Task: estimate the PBEsol result for ordered W<sub>0.5</sub>Mo<sub>0.5</sub>O<sub>3</sub> (Fm-3m) (along: 1 0 0).
Answer: theoretical tensile strength 27.7 GPa and ε at σ<sub>max</sub> in tension 12 %

Q: What does r2SCAN give for PaOs<sub>3</sub>B (Pm-3m) (along: 1 1 1)?
A: The theoretical tensile strength is 32.1 GPa and the ε at σ<sub>max</sub> in tension is 20 %.